HISS predicts that a La substitutional on Zr in ZrHfO4 in Pc (net spin 1 μB at charge 0 and 0 μB at charge -1) (remark: the same atoms are lower as another defect; such values missed their lab check) has a ΔE_rel at q = 0, initial geometry q = -1 of 1.31 eV, a HR factor, q = 0, starting at the q = -1 geometry of 33, an effective phonon energy ħΩ in charge state 0, along the 0/-1 configuration coordinate of 35 meV, a ΔE_rel at q = -1, initial geometry q = 0 of 1.73 eV, a HR factor, q = -1, starting at the q = 0 geometry of 43 and an effective phonon energy ħΩ in charge state -1, along the 0/-1 configuration coordinate of 36 meV.
ωB97X-D3(BJ) gives gaseous SbH2(NHtBu)⁻ (doublet, anion of: (tert-butylamido)dihydridoantimony) (remark: the ion is at best metastable) a highest net Hirshfeld spin carried by any one H atom bonded only to the central Sb of 0.09 and a Hirshfeld spin density on the tert-butylamido group of 0.28.
HSE06 on r2SCAN geometries gives an In atom (bonded to 6 O; 3.39 Å from the defect) at an O vacancy (charge +2; the missing O was bonded to 3 In; nearest metals In at 2.3 Å, In at 2.6 Å, Ga at 2.9 Å, In at 3.3 Å and Ga at 3.4 Å) in amorphous In-Ga-O with In:Ga = 2:1 (remark: such values missed their lab check, which had only other elements; a learned potential made the glass) a ¹¹⁵In quadrupolar coupling constant C_Q of -359 MHz.
LAK on r2SCAN geometries gives a Zn atom (bonded to 3 O; to 4 O without the defect; 1.95 Å from the defect) at an O vacancy (charge 0; the missing O was bonded to 1 In and 3 Zn; nearest metals In at 1.8 Å, Zn at 1.9 Å, Zn at 2.1 Å, Zn at 2.7 Å and Zn at 3.7 Å) in a-InGaZnO (In:Ga:Zn = 5:1:6) (remark: such values missed their lab check; a learned potential made the glass) a ⁶⁷Zn C_Q of 23.9 MHz.
r2SCAN+rVV10//rev-vdW-DF2 gives dissociation of adsorbed CH3CH(CH3)CH3 into CH3CH(CH2)CH3* and H* on Al-terminated NiAl(100) (remark: not checked against measurements) a ΔEr (each adsorbed species calculated separately) of -0.62 eV.
r2SCAN on HSE06 geometries gives a Zr substitutional on Y in cubic Y2O3 (charge 0, spin 1/2, on the Y site with 6 O at a mean 2.28 Å, about C3 symmetry) a sum of O atomic spin populations of 0.36 electrons, a sum of Y atomic spin populations of 0.19 electrons and a sum of Zr atomic spin populations of 0.45 electrons.
RPBE at r2SCAN's lattice gives the complex formed by a N substitutional on O and a P substitutional on Si in ZrSiO4 in I41/amd (charge -2, Cs symmetry) a P-N bond distance at the defect site of 1.576 Å.
RPBE gives SnAu in P63/mmc (NiAs-type structure, in shear on (10-10) along [-12-10], other stresses relaxed) a true shear stress τ at γ = 1.4% of 0.18 GPa, a true shear stress τ at γ = 3.5% of 0.41 GPa, a true shear stress τ at γ = 7% of 0.74 GPa, a true shear stress τ at γ = 10.5% of 1.09 GPa, a true shear stress τ at γ = 14% of 1.43 GPa and a true shear stress τ at γ = 17.5% of 1.73 GPa.
PBEsol on r2SCAN+rVV10 geometries predicts that anatase TiO2 co-doped with 1 In and 1 Ta on Ti sites per 16 formula units (lowest arrangement found, stress-free, space group Pm, the ideal anatase cell's axes a ≤ b) (remark: not checked against measurements) has an average Born effective charge of Ti along the a axis of 6.45 e, a mean Born effective charge Z*bb of Ti of 6.48 e, an average Born effective charge of Ti along the c axis of 5.55 e, an average Born effective charge of In along the a axis of 3.88 e, a mean Born effective charge Z*bb of In of 3.75 e and an average Born effective charge of In along the c axis of 3.97 e.
rev-vdW-DF2 gives SiIN(C(CH3)(NCH(CH3)2))(CH(CH3)2) adsorbed at the CoSi2(110) facet with mixed cobalt and silicon termination an intra-adsorbate Si–I bond length of 2.53 Å.
r2SCAN+rVV10 with HSE06 band edges gives a Mo substitutional on Ge in Ge4Se3S in P-1 (an ordered alloy, on the 2i site with 1 S + 2 Se neighbours at a mean 2.53 Å, with the pure elements as reservoirs) (remark: not checked against measurements) a defect formation energy with EF halfway between the VBM and CBM of 0.99 eV and a favoured charge state with the Fermi energy at the middle of the band gap of 0.00 e.
r2SCAN+rVV10 predicts that a 2-atom Pd cluster on Ti(0001) (lowest form found, unreacted with the surface) (remark: this method missed its lab check; the slab's magnetism may be an artefact; this method wrongly makes the bulk metal magnetic) has a ΔE per atom relative to bulk metal of -0.67 eV.
HSE gives the complex formed by a Ca substitutional on Al and interstitial H in corundum (Al2O3) (charge -1, spin 1/2, about C1 symmetry, nucleus: Ca with 6 O at 2.07 to 2.29 Å, part of the defect, 2.71 Å from the atom with the most spin) (remark: this charge is never the stable one; the isotropic part lacks core polarization) a ⁴³Ca principal hyperfine constant A1 (smallest in magnitude) of 1.09 MHz, a ⁴³Ca principal hyperfine constant A2 (middle in magnitude) of 1.44 MHz and a Ca-43 hyperfine principal value with the largest modulus of 1.47 MHz.
PBEsol on HSE06 geometries predicts that the complex formed by a Fe substitutional on Ga and a native N interstitial in wurtzite GaN in P63mc (charge +1, spin 5/2, about C1 symmetry, nucleus: N with 1 N at 1.25 Å, 1 Fe at 1.90 Å and 1 Ga at 1.91 Å, part of the defect, 1.9 Å from the atom with the most spin) (remark: a state with opposed spins is lower; not HSE06's ground state; the sign means little, as η is near 1) has a ¹⁴N quadrupole coupling constant e²qQ/h of 1.01 MHz.
rev-vdW-DF2 gives the transition state for diffusion of Cl into the Al-terminated γ-TiAl(110) surface (indices of the four-atom cell, 1.5 Cl atoms/nm², between its most stable site up to 2.15 Å deep and that 2.15 to 5 Å deep) (remark: the saddle leads to a state with a displaced host atom) a maximum host-atom displacement of 0.82 Å and an elastic energy of the host crystal of 3.22 eV.
PBEsol on r2SCAN geometries predicts that an extra Sn atom in amorphous Ta3N5 (charge +3, Fermi level at mid-gap, mean over cells' lowest sites) (remark: not checked against measurements; a learned potential made the glass; charge or spin leaves the guest in some cells) has a dissolution energy relative to bulk Sn of -1.08 eV and an insertion energy relative to an isolated Sn atom of -4.64 eV.